[r2SCAN] monoclinic ordered Hf1.25Zr0.75S (Cm): average distance between Zr and its 3 nearest neighbours = 2.597 angstrom, average distance between Hf and its 3 nearest neighbours = 2.590 angstrom
[HSE06+D3] monoclinic TiZr2S3H3Br3 (Cm): average distance between Zr and its 3 nearest neighbours = 2.040 angstrom, average distance between Ti and its 3 nearest neighbours = 1.923 angstrom